Computed values

Task: estimate the LAK on r2SCAN geometries result for an O atom (bonded to 1 In and 3 Zn; 2.53 Å from the defect) at interstitial H (charge +1; as a hydroxyl; nearest metals Zn at 2.4 Å, Zn at 2.5 Å, Zn at 2.5 Å, In at 2.7 Å and Ga at 2.9 Å) in amorphous-phase InGaZnO4 (remark: such values missed their lab check; a learned potential made the glass).
Answer: electric quadrupole coupling constant C_Q of the O-17 nucleus 2.63 MHz